Computed values

HSE06 predicts that a (100) surface slab of In₂Te (approximately 9 Å thick, with Au on the outermost In sites) has a density of states within about 0.2 eV of the Fermi level of 0.452 states/eV per atom.

PBEsol predicts that V3Rh2 [I4/mmm] has a density of states within about 0.2 eV of the Fermi level of 1.126 states/eV per atom, a shear modulus (Hill average) of 73.39 GPa, a Young's modulus (Hill average) of 198.3 GPa, an elastic constant C11 of 301.8 GPa, an elastic constant C12 of 187.0 GPa and an elastic constant C13 of 177.7 GPa.

r²SCAN+D3(BJ) predicts that a sheet of TiV2Se6 [C2/m] (1 layer) has a density of states within about 0.2 eV of the Fermi level of 0.290 states/eV per atom, a spin polarisation near the Fermi level of 65.87 % and a largest spin moment on one atom of 1.350 μB.

LDA+U predicts that Dy₂CuGa [P4/mmm] (remark: not the ground state) has a density of states within about 0.2 eV of the Fermi level of 0.853 states/eV per atom, a mean Fermi velocity of 2.742 10⁵ m/s, a spin polarisation near the Fermi level of 11.82 % and a largest spin moment on one atom of 5.015 μB.

r²SCAN+SOC predicts that the (100) face of Sr₄Sb₂N [I4/mmm] (d_slab = 10.0 Å) has a density of states within about 0.2 eV of the Fermi level of 0.935 states/eV per atom.

HSEsol predicts that the (10-11) surface of TaNiSi [R-3m] (9.9 Å film) has a density of states within about 0.2 eV of the Fermi level of 0.477 states/eV per atom.

r²SCAN+rVV10 gives the (101) face of Sr₃Co₂O₄Cl₂ [I4/mmm] (d_slab = 3.8 Å) a density of states within about 0.2 eV of the Fermi level of 0.265 states/eV per atom, a spin polarisation near the Fermi level of -100 % and a largest spin moment on one atom of 2.419 μB.

PBEsol gives HfPdNiAl [P-6m2] a density of states within about 0.2 eV of the Fermi level of 0.597 states/eV per atom, a shear modulus (Hill average) of 63.43 GPa, a Young's modulus (Hill average) of 169.0 GPa, an elastic constant C11 of 255.6 GPa, an elastic constant C12 of 134.0 GPa and an elastic constant C13 of 115.1 GPa.